Relaxed structures from a DFT study of these cases:
- interstitial F in MoN (Pnma)
- a neutral Mo vacancy in MoN (Pnma)
- F trapped at a vacancy of Mo in MoN (Pnma)
- a neutral N vacancy in MoN (Pnma)
- F trapped at a vacancy of N in MoN (Pnma)
- F migration by the interstitial mechanism in MoN (Pnma)

They can include metastable forms, forms that only their symmetry keeps from distorting, and reference structures, such as a clean host or a free molecule. Many lattices were held, and may come from another functional. Learned potentials proposed many of the starting structures, and made any amorphous part.

A supercell (1 F, 48 Mo and 48 N atoms), relaxed in r2SCAN:
97
Lattice="-5.6243 -8.5706 0 -5.6243 8.5706 0 -5.6243 0 -10.0441" pbc="T T T"
N -12.535 -3.543 -9.638
N -12.656 -0.683 -9.621
N -6.897 -0.737 -9.644
N -12.575 2.109 -9.623
N -6.979 2.175 -9.643
N -12.593 4.978 -9.63
Mo -14.172 0.765 -9.085
Mo -11.177 0.628 -8.965
Mo -8.44 -5.047 -8.928
Mo -14.064 -2.186 -8.931
Mo -8.417 -2.09 -8.912
Mo -8.424 0.651 -8.927
Mo -8.433 3.653 -8.905
Mo -11.243 -2.067 -8.675
Mo -5.645 0.786 -8.687
Mo -11.241 3.608 -8.672
Mo -11.267 -5.038 -8.648
Mo -11.26 6.349 -8.634
N -9.773 -3.563 -7.969
N -9.681 2.191 -8.018
N -9.84 7.819 -8.028
N -9.791 -6.368 -7.946
N -9.694 -0.768 -7.932
N -9.742 5.004 -7.894
N -11.614 0.748 -7.177
N -7.118 0.714 -7.165
N -7.113 -2.156 -7.089
N -12.772 -2.083 -7.144
F -13.671 0.701 -7.111
N -12.764 3.51 -7.143
N -7.11 3.576 -7.088
Mo -11.25 -3.518 -6.417
Mo -5.659 -0.662 -6.433
Mo -5.66 2.08 -6.417
Mo -11.255 4.943 -6.386
Mo -11.194 -0.904 -6.233
Mo -8.45 2.064 -6.164
Mo -11.202 2.331 -6.207
Mo -8.439 -3.627 -6.148
Mo -8.433 -0.635 -6.137
Mo -8.427 5.04 -6.117
Mo -8.577 7.637 -6.071
Mo -8.561 -6.226 -6.05
N -10.005 -4.957 -5.401
N -9.834 -2.184 -5.417
N -4.324 0.723 -5.38
N -9.825 3.613 -5.405
N -10.003 6.377 -5.393
N -9.913 0.714 -5.341
N -12.618 -0.698 -4.666
N -6.997 -6.406 -4.596
N -6.945 -3.587 -4.64
N -6.935 -0.692 -4.572
N -6.922 2.131 -4.638
N -6.942 5.033 -4.58
Mo -8.416 -2.177 -3.893
Mo -2.832 0.674 -3.898
Mo -8.424 0.779 -3.869
Mo -8.404 3.526 -3.891
Mo -8.451 -4.913 -3.841
Mo -8.453 6.455 -3.834
Mo -5.612 -4.945 -3.667
Mo -11.247 -2.066 -3.693
Mo -5.63 -2.217 -3.618
Mo -11.258 0.682 -3.64
Mo -5.614 0.783 -3.617
Mo -5.627 3.561 -3.617
N -4.094 -3.583 -2.891
N -9.785 -3.534 -2.891
N -9.727 -0.703 -2.944
N -4.184 -0.735 -2.921
N -9.783 2.154 -2.934
N -4.124 2.182 -2.914
N -7.112 -7.871 -2.079
N -7.118 -4.948 -2.142
N -7.117 -2.138 -2.073
N -7.123 0.734 -2.102
N -7.117 3.538 -2.066
N -7.11 6.42 -2.144
Mo -5.641 -6.363 -1.418
Mo -11.252 -0.779 -1.399
Mo -5.63 -0.67 -1.388
Mo -5.637 5.002 -1.374
Mo -5.624 -3.58 -1.341
Mo -5.612 2.091 -1.329
Mo -8.463 -0.695 -1.165
Mo -8.449 2.127 -1.183
Mo -8.443 -3.6 -1.131
Mo -2.788 -0.777 -1.146
Mo -2.799 2.21 -1.129
Mo -8.444 5.031 -1.105
N -9.992 0.736 -0.48
N -4.168 0.707 -0.535
N -4.3 -5.009 -0.412
N -9.931 -2.167 -0.411
N -4.312 -2.127 -0.406
N -4.315 3.589 -0.398

A supercell (1 F, 48 Mo and 48 N atoms), relaxed in r2SCAN:
97
Lattice="-5.6243 -8.5706 0 -5.6243 8.5706 0 -5.6243 0 -10.0441" pbc="T T T"
N -12.613 -3.557 -9.66
N -12.543 4.99 -9.657
N -7.01 -0.755 -9.626
N -12.53 -0.699 -9.617
N -12.592 2.123 -9.621
N -6.937 2.182 -9.638
Mo -8.429 0.773 -8.953
Mo -8.432 -4.977 -8.88
Mo -8.448 -2.248 -8.892
Mo -14.058 -2.067 -8.874
Mo -14.06 0.659 -8.891
Mo -8.449 3.556 -8.889
Mo -11.268 -4.945 -8.72
Mo -11.233 -2.199 -8.681
Mo -11.233 0.767 -8.67
Mo -11.229 3.524 -8.681
Mo -11.267 6.466 -8.705
Mo -5.644 0.673 -8.641
N -9.796 -6.436 -7.956
N -9.761 -0.71 -7.974
N -9.762 5.018 -7.978
N -9.767 -3.597 -7.917
N -9.747 2.13 -7.907
N -9.791 7.879 -7.887
N -12.742 0.709 -7.197
N -7.177 0.72 -7.187
N -12.643 3.625 -7.153
N -12.645 -2.207 -7.147
N -7.178 -2.167 -7.148
N -7.181 3.583 -7.148
Mo -8.355 -6.158 -6.364
Mo -11.256 -3.642 -6.405
Mo -5.705 -0.851 -6.416
Mo -11.232 -0.634 -6.399
Mo -11.25 2.059 -6.377
Mo -5.695 2.267 -6.449
Mo -11.246 5.047 -6.436
Mo -13.968 -0.989 -6.345
Mo -8.445 -3.587 -6.172
Mo -8.442 5.009 -6.163
Mo -8.451 -0.661 -6.123
Mo -8.455 2.081 -6.129
N -9.919 -2.151 -5.468
N -9.924 3.573 -5.467
N -9.924 -5.039 -5.411
N -9.937 0.709 -5.392
N -5.191 0.714 -5.445
N -9.931 6.448 -5.416
F -8.761 -7.846 -5.348
N -6.918 -3.563 -4.651
N -12.569 -0.756 -4.596
N -7.01 2.206 -4.576
N -6.936 5.001 -4.599
N -6.932 -6.381 -4.544
N -7.037 -0.756 -4.525
Mo -8.423 -4.953 -3.887
Mo -8.446 -2.207 -3.914
Mo -8.442 0.76 -3.872
Mo -8.451 3.577 -3.907
Mo -8.425 6.439 -3.89
Mo -11.23 0.654 -3.668
Mo -5.613 -4.931 -3.643
Mo -5.624 -2.174 -3.626
Mo -11.226 -2.097 -3.64
Mo -5.688 0.749 -3.564
Mo -5.626 3.526 -3.629
Mo -2.689 0.679 -3.409
N -9.784 -3.595 -2.922
N -4.112 -3.538 -2.894
N -9.722 -0.712 -2.906
N -4.184 -0.698 -2.949
N -9.78 2.143 -2.918
N -4.13 2.133 -2.94
N -7.093 -4.983 -2.128
N -7.133 -2.169 -2.07
N -7.152 0.73 -2.074
N -7.132 3.58 -2.069
N -7.09 6.442 -2.126
N -6.953 -7.862 -1.942
Mo -5.603 -6.343 -1.369
Mo -5.623 -3.6 -1.369
Mo -11.224 -0.79 -1.355
Mo -5.652 -0.699 -1.366
Mo -5.645 2.132 -1.355
Mo -5.623 5.031 -1.391
Mo -2.813 2.16 -1.184
Mo -8.431 5.106 -1.163
Mo -8.446 -3.676 -1.141
Mo -8.443 -0.661 -1.103
Mo -2.827 -0.721 -1.145
Mo -8.456 2.092 -1.08
N -4.246 -4.95 -0.4
N -9.864 -2.16 -0.397
N -4.32 -2.124 -0.41
N -9.965 0.698 -0.385
N -4.308 0.734 -0.433
N -4.325 3.528 -0.423

A supercell (1 F, 47 Mo and 48 N atoms), relaxed in r2SCAN:
96
Lattice="-5.6243 -8.5706 0 -5.6243 8.5706 0 -5.6243 0 -10.0441" pbc="T T T"
N -12.568 -0.72 -9.66
N -6.935 2.109 -9.676
N -12.555 5.017 -9.672
N -12.608 -3.596 -9.6
N -6.227 -0.715 -9.585
N -12.605 2.159 -9.602
Mo -8.428 -4.931 -8.9
Mo -8.524 -2.296 -8.896
Mo -14.06 -2.089 -8.944
Mo -14.063 0.656 -8.945
Mo -8.517 0.857 -8.896
Mo -8.43 3.492 -8.905
Mo -11.236 -5.049 -8.665
Mo -11.275 0.665 -8.668
Mo -11.205 6.302 -8.656
Mo -11.281 -2.1 -8.644
Mo -5.591 0.83 -8.627
Mo -11.242 3.598 -8.636
N -9.753 -0.717 -7.951
N -9.696 -6.409 -7.928
N -9.798 -3.573 -7.931
N -9.793 2.132 -7.928
N -9.696 4.969 -7.932
N -9.718 7.857 -7.883
N -7.104 -2.14 -7.193
N -12.751 -2.132 -7.076
N -12.772 0.695 -7.138
N -7.094 0.721 -7.129
N -12.743 3.582 -7.09
N -7.126 3.551 -7.143
Mo -11.261 -3.611 -6.403
Mo -5.615 -0.754 -6.418
Mo -11.265 -0.669 -6.407
Mo -11.263 2.086 -6.404
Mo -5.615 2.204 -6.369
Mo -11.24 5.031 -6.383
Mo -8.438 -3.485 -6.184
Mo -8.429 -0.763 -6.184
Mo -8.44 2.162 -6.169
Mo -8.437 -6.482 -6.135
Mo -14.082 -0.666 -6.093
Mo -8.435 4.947 -6.141
N -9.947 -2.126 -5.453
N -9.893 0.696 -5.453
N -9.886 -4.994 -5.427
N -4.334 0.736 -5.415
N -9.955 3.569 -5.429
N -9.895 6.406 -5.421
N -6.927 -6.454 -4.615
N -6.982 -3.559 -4.619
N -12.573 -0.696 -4.575
N -6.91 -0.726 -4.623
N -6.98 2.162 -4.612
N -6.926 4.997 -4.619
Mo -8.427 -5.07 -3.906
Mo -8.433 -2.074 -3.911
Mo -8.423 0.65 -3.929
Mo -8.441 3.652 -3.89
Mo -8.415 6.405 -3.864
Mo -2.803 0.741 -3.842
Mo -5.628 -4.986 -3.647
Mo -11.232 -2.17 -3.644
Mo -5.619 -2.174 -3.622
Mo -11.229 0.746 -3.64
Mo -5.622 0.755 -3.615
Mo -5.623 3.561 -3.646
N -9.729 -3.588 -2.959
N -4.195 -0.714 -2.981
N -9.728 2.165 -2.96
N -4.147 -3.57 -2.894
N -9.783 -0.711 -2.923
N -4.145 2.148 -2.894
N -7.086 -7.835 -2.112
N -7.117 -5.038 -2.121
N -7.131 -2.13 -2.092
N -7.115 0.703 -2.078
N -7.129 3.612 -2.137
N -7.077 6.403 -2.103
Mo -11.336 -0.71 -1.482
Mo -5.63 -6.463 -1.416
Mo -5.666 -3.54 -1.392
Mo -5.551 -0.743 -1.392
Mo -5.661 2.149 -1.388
Mo -5.63 5.01 -1.413
Mo -2.843 2.175 -1.154
Mo -8.465 4.965 -1.153
Mo -8.448 -3.649 -1.105
Mo -8.443 -0.707 -1.129
Mo -8.446 2.217 -1.105
N -9.868 -2.188 -0.471
N -9.871 0.761 -0.47
N -4.327 -4.995 -0.396
N -4.433 -2.264 -0.37
N -4.436 0.834 -0.384
N -4.331 3.563 -0.387
F -2.682 -0.717 -0.178

A supercell (1 F, 47 Mo and 48 N atoms), relaxed in r2SCAN:
96
Lattice="-5.6243 -8.5706 0 -5.6243 8.5706 0 -5.6243 0 -10.0441" pbc="T T T"
N -12.572 -0.712 -9.665
N -6.939 2.12 -9.672
N -12.567 5.03 -9.676
N -12.604 -3.589 -9.605
N -6.226 -0.717 -9.595
N -12.609 2.164 -9.604
Mo -8.433 -4.922 -8.908
Mo -8.522 -2.288 -8.906
Mo -14.066 -2.082 -8.947
Mo -14.063 0.652 -8.944
Mo -8.529 0.863 -8.908
Mo -8.43 3.497 -8.901
Mo -11.278 -2.096 -8.666
Mo -5.585 0.838 -8.658
Mo -11.237 3.62 -8.667
Mo -11.243 -5.03 -8.639
Mo -11.283 0.667 -8.644
Mo -11.218 6.311 -8.629
N -9.752 -0.715 -7.956
N -9.694 -6.403 -7.937
N -9.8 -3.564 -7.928
N -9.805 2.139 -7.933
N -9.693 4.978 -7.933
N -9.726 7.851 -7.881
N -7.108 0.708 -7.193
N -7.099 -2.16 -7.134
N -12.774 -2.128 -7.14
N -12.754 0.691 -7.077
N -7.121 3.547 -7.092
N -12.752 3.588 -7.144
Mo -11.268 -3.527 -6.407
Mo -11.261 -0.765 -6.407
Mo -5.62 -0.683 -6.417
Mo -5.61 2.105 -6.386
Mo -11.267 2.173 -6.41
Mo -11.235 4.932 -6.372
Mo -8.438 -3.593 -6.194
Mo -8.432 -0.678 -6.16
Mo -8.436 2.05 -6.205
Mo -8.44 -6.383 -6.121
Mo -14.079 -0.772 -6.116
Mo -8.441 5.045 -6.117
N -9.897 -2.148 -5.46
N -9.948 0.707 -5.459
N -9.956 -4.987 -5.434
N -4.272 0.716 -5.418
N -9.895 3.544 -5.433
N -9.958 6.415 -5.412
N -6.938 2.124 -4.653
N -6.963 -6.421 -4.589
N -6.935 -3.587 -4.645
N -12.542 -0.731 -4.603
N -6.952 -0.702 -4.592
N -6.965 5.023 -4.587
Mo -8.441 -4.962 -3.895
Mo -8.429 -2.18 -3.93
Mo -2.794 0.651 -3.855
Mo -8.436 0.756 -3.914
Mo -8.429 3.53 -3.916
Mo -8.431 6.504 -3.83
Mo -11.236 0.738 -3.65
Mo -5.622 -4.98 -3.648
Mo -11.233 -2.165 -3.645
Mo -5.622 -2.186 -3.62
Mo -5.617 0.754 -3.624
Mo -5.628 3.557 -3.649
N -9.764 -0.712 -2.964
N -9.756 -3.589 -2.929
N -4.122 -3.573 -2.925
N -4.199 -0.71 -2.945
N -4.128 2.148 -2.924
N -9.755 2.162 -2.929
N -7.081 -7.845 -2.105
N -7.125 -5.022 -2.135
N -7.121 -2.146 -2.084
N -7.131 0.72 -2.095
N -7.12 3.595 -2.125
N -7.086 6.424 -2.11
Mo -11.318 -0.713 -1.482
Mo -5.639 -6.451 -1.415
Mo -5.656 -3.567 -1.393
Mo -5.566 -0.696 -1.391
Mo -5.659 2.117 -1.394
Mo -5.642 5.033 -1.417
Mo -2.841 2.176 -1.161
Mo -8.469 4.969 -1.16
Mo -8.449 -3.645 -1.103
Mo -8.442 -0.72 -1.138
Mo -8.449 2.221 -1.104
N -9.875 -2.191 -0.474
N -9.868 0.76 -0.473
N -4.335 -4.993 -0.393
N -4.435 -2.262 -0.381
N -4.439 0.833 -0.372
N -4.328 3.568 -0.4
F -2.682 -0.713 -0.186

A supercell (1 F, 48 Mo and 47 N atoms), relaxed in r2SCAN:
96
Lattice="-5.6243 -8.5706 0 -5.6243 8.5706 0 -5.6243 0 -10.0441" pbc="T T T"
N -12.531 -3.556 -9.636
N -12.616 -0.703 -9.632
N -6.917 -0.713 -9.644
N -6.983 2.138 -9.63
N -12.506 2.152 -9.636
N -12.584 5 -9.632
Mo -14.062 -2.194 -8.939
Mo -8.428 -2.09 -8.927
Mo -8.439 0.656 -8.938
Mo -14.057 0.81 -8.928
Mo -8.438 3.646 -8.9
Mo -8.369 -5.058 -8.817
Mo -11.25 -2.077 -8.673
Mo -5.629 0.765 -8.664
Mo -11.229 3.632 -8.679
Mo -11.241 0.66 -8.642
Mo -11.241 6.397 -8.643
Mo -11.329 -5.045 -8.528
N -9.8 -3.593 -8.005
N -9.756 2.148 -7.968
N -9.76 7.88 -7.978
N -9.781 -6.394 -7.931
N -9.742 -0.722 -7.908
N -9.741 5.014 -7.902
N -12.767 -2.148 -7.164
N -7.148 0.71 -7.161
N -12.739 3.566 -7.155
N -7.111 -2.15 -7.096
N -12.735 0.711 -7.097
N -7.127 3.565 -7.044
Mo -11.259 -3.512 -6.405
Mo -11.259 -0.781 -6.4
Mo -5.633 -0.66 -6.428
Mo -5.638 2.065 -6.368
Mo -11.246 2.189 -6.427
Mo -11.25 4.942 -6.4
Mo -8.444 -3.648 -6.187
Mo -14.072 -0.77 -6.172
Mo -8.447 -6.364 -6.148
Mo -8.455 -0.671 -6.135
Mo -8.45 2.066 -6.134
Mo -8.454 5.066 -6.11
N -9.97 -4.987 -5.437
N -9.91 -2.166 -5.435
N -9.97 0.718 -5.422
N -4.283 0.7 -5.434
N -9.902 3.555 -5.432
N -9.972 6.448 -5.422
N -6.989 -6.417 -4.615
N -6.935 -3.574 -4.624
N -12.539 -0.743 -4.626
N -6.967 -0.677 -4.622
N -6.92 2.128 -4.593
N -6.969 5.022 -4.596
Mo -8.441 -4.936 -3.904
Mo -8.429 -2.18 -3.92
Mo -2.808 0.649 -3.921
Mo -8.44 3.526 -3.894
Mo -8.432 6.481 -3.857
Mo -8.438 0.781 -3.847
Mo -5.633 -2.076 -3.674
Mo -11.259 0.751 -3.681
Mo -5.629 3.627 -3.656
Mo -5.631 -5.043 -3.631
Mo -11.227 -2.194 -3.62
Mo -5.607 0.675 -3.622
N -9.765 -0.688 -2.955
N -4.126 2.163 -2.962
N -9.735 -3.593 -2.884
N -4.157 -3.563 -2.923
N -4.126 -0.734 -2.884
N -9.769 2.149 -2.848
N -7.164 -7.887 -2.122
N -7.099 -5.002 -2.112
N -7.168 -2.129 -2.118
N -7.067 0.703 -2.093
N -7.144 3.565 -2.109
N -7.067 6.423 -2.095
Mo -5.705 -3.429 -1.457
Mo -5.724 -6.595 -1.443
Mo -5.631 -0.78 -1.379
Mo -11.245 -0.674 -1.401
Mo -5.604 2.207 -1.394
Mo -5.62 4.917 -1.371
Mo -8.353 2.015 -1.192
Mo -8.374 5.115 -1.165
Mo -8.447 -3.633 -1.127
Mo -2.819 -0.765 -1.142
Mo -8.46 -0.671 -1.115
Mo -2.842 2.187 -1.104
F -4.607 -5.026 -0.394
N -9.931 -2.166 -0.444
N -4.318 -2.173 -0.393
N -4.307 0.688 -0.445
N -9.952 0.786 -0.388
N -4.293 3.589 -0.369
